formula	symmetry	system	theory	WF [eV]
CoIrZnZr(110) surface	F-43m	t_film = 10.8 Å	PBEsol	4.42
NiAgCu2Al6	Cm	(010) surface, 4.1 Å film	PBEsol	4.58
IrRhTi2(001) surface	Cmcm	t_film = 4.3 Å	r2SCAN	4.29
Fe4GaZn(110) surface	C2/m	t_film = 7.0 Å	r2SCAN	4.66
Cu2Hf(10-11) surface	P6/mmm	t_film = 20.1 Å	HSE06	4.09
AlMo2(10-11) surface	P-3m1	t_film = 11.0 Å	r2SCAN+SOC	3.89
VW2Si6	I4/mmm	(110) surface, 6.7 Å film	r2SCAN	4.26
NiScSi3(100) surface	Cmmm	t_film = 3.8 Å	BEEF-vdW	4.84
NbPd3Zr4(110) surface	P4/mmm	t_film = 12.0 Å	LDA	3.61
HfN2Sc(11-20) surface	R-3m	t_film = 6.3 Å	r2SCAN	3.03
Ir4Ru(110) surface	I4/m	t_film = 12.8 Å	PBEsol	5.08
C4RuSr3(010) surface	C2/m	t_film = 5.6 Å	HSE06	3.46
HfO2 (hafnium(IV) oxide)	-	(100) surface slab, ca. 7 Å thick, outermost oxygen exchanged for sulfur	PBEsol	4.20
cubic dicalcium stannide(311) surface	-	t_film = 11.3 Å	PBEsol+D3(BJ)	2.56
CaGaGePd2(100) surface	P4/nmm	t_film = 6.2 Å	vdW-DF-cx	3.62
CrZn4	I4/m	(110) surface, 8.4 Å film	r2SCAN	4.15